DFT results

Calculations on neutral Ti on the Al site in TiNiAl2 (P4/mmm) (32-atom cell, μi = μi(pure element)) with r²SCAN yield a formation energy of 0.90 eV.